Simulation summary

crystal & space group & case & method & remark & result \\
\hline
amorphous multicomponent oxide with In, Ga and Zn cations in a mole ratio of 1:1:2 & - & Zn atom (bonded to 4 O; 2.75 Å from the defect) at an O vacancy (charge +2; the missing O was bonded to 1 In, 1 Ga and 2 Zn; nearest metals Zn at 2.4 Å, In at 2.5 Å, Zn at 2.7 Å, Zn at 2.9 Å and Ga at 3.0 Å) & r2SCAN & not checked against measurements; a learned potential made the glass; includes a lasting rearrangement of the glass; without the cell's charged background, about 0.2 eV higher per unit of positive charge; with the core hole its sign may differ & initial-state Zn 1s core-level binding energy shift relative to the Zn average in the defect-free film 0.12 eV; initial-state chemical shift of the Zn 1s XPS binding energy from the same atom's defect-free value 0.48 eV \\
dissociative electron attachment to gas-phase RuO$_2$H yielding RuO$_2$⁻ + H & - & - & CCSD(T)//ωB97X-D3(BJ) & not checked against measurements; some of this molecule's thresholds have a large triples correction & thermodynamic energy threshold E$_{thr}$ at 0 K 0.39 eV \\
amorphous multicomponent oxide with In, Ga and Zn cations in a mole ratio of 2:1:3 & - & O atom (bonded to 1 In and 2 Zn; 3.74 Å from the defect) at an O vacancy holding one H (charge -1; as H on metal; the missing O was bonded to 1 In, 2 Ga and 1 Zn; nearest metals Ga at 1.3 Å, In at 1.7 Å, Zn at 2.7 Å, Ga at 3.1 Å and Zn at 3.3 Å) & LAK on r²SCAN geometries & such values missed their lab check; a learned potential made the glass; metals trap two of the electrons, and in HSE06 such forms are almost never as stable as charge +1 & ¹⁷O NMR quadrupolar coupling parameter C_Q 4.30 MHz \\
a-In-Zn-O (cation ratio In:Zn = 1:3) & - & Zn atom (bonded to 4 O; 3.86 Å from the defect) at interstitial H (charge -1; as a hydroxyl; nearest metals Zn at 2.4 Å, Zn at 2.5 Å, Zn at 2.6 Å, Zn at 2.6 Å and Zn at 2.7 Å) & HSE06 on r²SCAN geometries & such values missed their lab check; a learned potential made the glass; it may ionize in a larger cell; metals trap two of the electrons, and in HSE06 such forms are almost never as stable as charge +1 & ⁶⁷Zn quadrupole coupling constant (C_Q) 26.7 MHz \\
the gas-phase reaction AlH2F → AlF + H2 & - & - & PBE0-D3(BJ)//ωB97M-V & the same calculation in ωB97M-V missed its lab check on main-group barriers & activation enthalpy at 298 K (one step) 321.5 kJ/mol \\
a-InGaZnO (In:Ga:Zn = 5:1:3) with one O atom replaced by F & - & at an O site originally bonded to Zn at 1.90 Å, Zn at 2.10 Å, In at 2.11 Å, In at 2.15 Å, Fermi level at the conduction band minimum, against ½F2 and ½O2 & HSE06 & a learned potential made the glass; not checked against measurements; one site in one model & energy of formation for charge state +1 -1.23 eV; energy of formation for charge state -1 1.56 eV \\
Σ5 (310)[001] symmetric tilt coincidence-site-lattice boundary in CsCl-type RuAl with Ta occupying the Al site & - & one solute atom per 0.84 nm² & PBEsol & not checked against measurements & change in ideal work of separation per segregant atom, Rice-Wang thermodynamic model, segregant at its most favourable site on either fracture surface (negative if embrittling) -0.12 eV \\
Mg–Ca pair (neutral atoms, isolated) & - & lowest electronic state found, relative to the separate atoms & scalar-relativistic CCSD(T) & not checked against measurements & potential energy of interaction with the atoms 0.4 Å apart 1122.0 eV; potential energy of interaction with the atoms 0.45 Å apart 812.7 eV; potential energy of interaction with the atoms 0.5 Å apart 597.4 eV; potential energy of interaction with the atoms 0.6 Å apart 345.1 eV; potential energy of interaction with the atoms 0.7 Å apart 217.4 eV; potential energy of interaction with the atoms 0.8 Å apart 147.5 eV \\
a-In-Ga-O (cation ratio In:Ga = 3:1) & - & In atom (bonded to 5 O; 3.54 Å from the defect) at an O vacancy (charge +2; the missing O was bonded to 4 In; nearest metals In at 2.3 Å, In at 2.3 Å, In at 2.5 Å, In at 3.0 Å and In at 3.2 Å) & r2SCAN & not checked against measurements; a learned potential made the glass; includes a lasting rearrangement of the glass; without the cell's charged background, about 0.2 eV higher per unit of positive charge; with the core hole its sign may differ & initial-state In 1s core-level binding energy shift relative to the In average in the defect-free film 0.11 eV; initial-state chemical shift of the In 1s XPS binding energy from the same atom's defect-free value -0.30 eV \\
rutile germanium dioxide & P4$_2$/mnm, #136 & Zn$_\text{i}$ center, with the pure elements as reservoirs & HSE06 & a lower state may be missing; not checked against measurements & defect formation energy with E$_F$ halfway between the VBM and CBM 1.55 eV; stable charge state q at midgap E$_F$ 2 e; defect formation energy of the +2 charge state for E$_F$ at the valence band edge -2.25 eV \\
threefold-coordinated Si atom (Si_3≡Si•) near the interface of HfO$_2$/SiO$_2$ on Si(001) & - & 0.6 Å into the Si from interface 4, the lower (001) face of Si against SiO2, total charge 0, reaction: Si-H + H2O → Si-OH + H2 & r²SCAN+rVV10 + transition-state theory with a kT/h prefactor & one path at one site in one model; an end point may not be fully relaxed; the products have a lower arrangement; not checked against measurements & log10 of the ZPE-corrected reverse rate constant in s⁻¹ at 125 °C -8.6; log10 of the ZPE-corrected reverse rate constant in s⁻¹ at 400 °C 0.4 \\
a-InGaZnO$_4$ at a low density of 5.24 g/cm³ & - & Zn atom (bonded to 4 O at 1.87 to 2.24 Å), defect-free, quenched sample 1 & r2SCAN & such values missed their lab check; a learned potential made the glass & ⁶⁷Zn quadrupole coupling constant (C_Q) 29.8 MHz; quadrupolar asymmetry 0.83 \\